Calculated properties

AlCl3 on the GaN(0001) surface with three F atoms per four top-layer Ga, coverage 0.95 × 10¹⁴ cm⁻², molecular state
functional: r2SCAN+rVV10
remark: not checked against measurements; partly dissociated, with a bond stretched by over 18%; the slab has an unscreened polarization field; counts from the monomer, though the vapour can be largely dimers; at best metastable, as a reacted form is lower in r2SCAN+rVV10; a bond of the surface opens
adsorption energy (negative if bound): -3.68 eV

non-crystalline In–Ga–Zn oxide with [In]:[Ga]:[Zn] = 5:1:6, O atom (bonded to 2 In and 1 Zn; 3.83 Å from the defect) at interstitial H (charge +1; as a hydroxyl; nearest metals Zn at 2.3 Å, In at 2.4 Å, In at 2.5 Å, Zn at 2.6 Å and In at 3.0 Å)
functional: LAK on r2SCAN geometries
remark: such values missed their lab check; a learned potential made the glass
quadrupole coupling C_Q of ¹⁷O: 4.78 MHz

cubic AlRu [Pm-3m], free-standing (110) nanofilm (thickness 2.95 nm), 14-atomic-layer slab, ordered F adsorption on the top side at 7.9 × 10¹⁴ atoms/cm², conduction along [001] at 300 K, site-projected within atomic spheres
functional: r2SCAN
remark: magnetic here, unlike the bulk, perhaps spuriously; functionals differ widely on its moments
share of the ballistic conductance carried by surface states (over 75% of their weight within 5 Å of the surface): 0.0 %

amorphous oxide of Ga and Zn in the atomic ratio 1:5, O atom (bonded to 4 Zn; to 3 Zn without the defect; 2.79 Å from the defect) at an O vacancy holding two H (charge 0; as two H on metals; the missing O was bonded to 2 Ga and 1 Zn; nearest metals Ga at 1.7 Å, Zn at 1.9 Å, Ga at 2.9 Å, Zn at 3.4 Å and Zn at 3.6 Å)
functional: HSE06 on r2SCAN geometries
remark: such values missed their lab check; a learned potential made the glass; includes a lasting rearrangement of the glass
quadrupole coupling C_Q of ¹⁷O: 2.88 MHz

O_i defect in amorphous In-Ga-Zn oxide, cation ratio In:Ga:Zn = 2:1:2, at a site where it rests at charge 0 as a peroxide ion, with O bonded to Ga at 1.88 Å, Zn at 2.01 Å, and O bonded to In at 2.12 Å, Zn at 2.16 Å, In at 2.50 Å
functional: HSE06 (relaxed in HSE06)
remark: a learned potential made the glass; not checked against measurements, and a related check on crystals missed; one site in one model
effective correlation energy U: -0.83 eV

HCN on Si-terminated Mo3Si(110)
functional: r2SCAN+rVV10//rev-vdW-DF2
remark: the same calculation in rev-vdW-DF2 missed its lab check on binding energies
harmonic free energy of adsorption at 10 Pa (200 °C): -0.31 eV
harmonic free energy of adsorption at 10 Pa (300 °C): -0.04 eV
harmonic free energy of adsorption at 10 Pa (400 °C): 0.22 eV

bixbyite In2O3 [Ia-3], indium monovacancy neighboring an oxygen monovacancy, charge 0, spin 1/2, on the In site with 6 O at a mean 2.19 Å, about C1 symmetry, nucleus: In with 6 O at 2.09 to 2.22 Å, 2.17 Å from the atom with the most spin
functional: HSE06
remark: this charge is never the stable one; the isotropic part lacks core polarization
principal ¹¹⁵In hyperfine value (smallest in size): -100 MHz
principal ¹¹⁵In hyperfine value (middle in size): -103 MHz
principal ¹¹⁵In hyperfine value (largest in size): -111 MHz

Si0.5Ge0.5(100)-(2×1), with one H on each dimer atom, etch step (*Ge)SiH3 → *GeH + SiH2(g) (SiH2 leaving; once the site has reacted with 2 H2), at the Si that starts bonded to H at 1.48, H at 1.48, H at 1.49 and Ge at 2.39 Å, whose 1.48 Å bond breaks, whose 2.39 Å bond breaks, 1.22 nm² cell
functional: RPBE//r2SCAN+rVV10
remark: r2SCAN+rVV10 missed its lab check on barriers; a lower path may exist; may include the relief of strain in an etched pit; no saddle was found; one random arrangement of the alloy
activation barrier: 2.22 eV

protolytic equilibrium [Ni(C6H6O7)(H2O)3] ⇌ [Ni(C6H5O7)(H2O)3]⁻ + H⁺ in aqueous medium, ligand, in any protonation state: citrate
functional: ωB97M-V/SMD//B3LYP-D4 with 12 explicit outer waters
remark: this method missed its lab check; the method's mean absolute error on like measurements is 1.6 log units
pKa at 25 °C: 3.2
standard Gibbs energy of reaction at 25 °C: 18.2 kJ/mol

trifluoroacetylacetone (enol) adsorbed on hydroxylated monoclinic HfO2(-111), with 2.3 terminal OH and 2.3 bridging OH per nm², coverage 0.76 per nm², reacted: split into C5H4O2F3 (on Hf) and H (on O), 1 O-H bond opened
functional: RPBE-D3//r2SCAN+rVV10
remark: not checked against measurements; other products may be lower
reactive adsorption energy from the gas (negative if exothermic): -1.59 eV

orthorhombic Ni2Si [Pnma], randomly located oxygen interstitial defects (O_i), N_defects/N_sites = 3.1/100
functional: PBEsol
density: 7.45 g/cm³
volume change from the perfect crystal with as many sites (uncertain by 0.5 points or more): 2.8 %

bare TiSi2 (C54) (001), tricarbonyl(trimethylenemethane)ruthenium adsorbed on a full inhibitor layer of acetylacetone (enol) (bound by Hacac → C5H7O2* + H*; 2.6 per nm²), less one molecule per cell,, lateral cell area: 1.57 nm²
functional: r2SCAN+rVV10
remark: the slab has a lower form
shortest distance from the molecule's C to the surface's Si: 1.92 Å
shortest distance from the molecule's O to the surface's Ti: 2.00 Å
height of the precursor's Ru above the undisturbed layer's top heavy atom: -1.2 Å
net Bader charge of the adsorbed molecule: -2.35 e

(111) face of TiN with a complete NH adlayer in the bulk-continuation nitrogen sites, aniline adsorbed, lateral cell area: 0.93 nm²
functional: optB88-vdW//r2SCAN+rVV10
remark: not checked against measurements
molecular adsorption energy (negative if bound): -0.66 eV

the gas-phase dissociation InH2(OEt) → InH(OEt) + H
functional: CCSD(T)//ωB97X-D3(BJ)
remark: not checked against measurements
bond dissociation energy at 0 K: 2.96 eV

amorphous SiO2 with 4.1 OH per nm², reaction O-H* + Hf(NMe2)4 → O-Hf(NMe2)3* + HNMe2 (Hf(NMe2)4 = tetrakis(dimethylamido)hafnium) at a full inhibitor layer of dichlorodimethylsilane (bound by SiMe2Cl2 + H* → SiC2H6Cl* + HCl; 2.8 per nm²), less one molecule per cell,, 1.45 nm² cell
functional: optB88-vdW//r2SCAN+rVV10
remark: not checked against measurements; from a constrained structure, not a true saddle; one patch of a glass that a learned potential made; the slab has a lower form
transition-state energy (relative to the separated reactants): -0.99 eV
activation barrier (from the adsorbed state): 0.11 eV

polar orthorhombic (Pca21) Hf0.75Zr0.25O2 with La on 6.25% of the cation sites and compensating vacancies on 1.56% of the O sites, stress-free, one quasi-random Hf23Zr7La2O63 cell
functional: r2SCAN+rVV10
effective coordination number of La: 6.5
mean bond length of La: 2.391 Å
effective coordination number of Hf: 6.7
mean bond length of Hf: 2.131 Å
effective coordination number of Zr: 6.5
mean bond length of Zr: 2.139 Å